DFT results

Cd5HgO6(010) in C2/m (thickness t = 15.0 Å) was studied in DFT (LDA), where its density of states within about 0.2 eV of the Fermi level equals 0.176 states/eV per atom.

Within HSEsol, Pt4Ni5(100) in I4/mmm (thickness t = 3.9 Å) (remark: doubtful: the cells may be in different spin or electronic states, so their differences needn't come from the stated change) is found to have a density of states within about 0.2 eV of the Fermi level of 0.326 states/eV per atom, a spin polarisation near the Fermi level of -17.69 % and a largest spin moment on one atom of 1.275 μB.

Within DFT-r2SCAN, the (0001) surface of Fe3Si in P63/mmc (4.1 Å film) is found to have a density of states within about 0.2 eV of the Fermi level of 1.081 states/eV per atom, a spin polarisation near the Fermi level of -51.30 % and a largest spin moment on one atom of 2.742 μB.

RuIr(11-20) in P-6m2 (thickness t = 5.4 Å) was studied in HSE12s, where its density of states within about 0.2 eV of the Fermi level equals 0.934 states/eV per atom.

A (100) film of Y8Ti (about 10 Å thick ({110} on the underlying cubic axes)) was studied in DFT-PBEsol, where its density of states within about 0.2 eV of the Fermi level equals 1.746 states/eV per atom.

Sc2SbSe(001) in Pnma (thickness t = 20.2 Å) was studied in DFT (LDA), where its density of states within about 0.2 eV of the Fermi level equals 0.749 states/eV per atom.

The (11-20) surface of Mn2AuN in R-3m (7.2 Å film) was studied in DFT-r2SCAN, where its density of states within about 0.2 eV of the Fermi level equals 0.516 states/eV per atom, its spin polarisation near the Fermi level equals -18.78 % and its largest spin moment on one atom equals 3.494 μB.

Within DFT-r2SCAN, MgSc2In(110) in Pmmm (thickness t = 5.2 Å) is found to have a density of states within about 0.2 eV of the Fermi level of 1.465 states/eV per atom.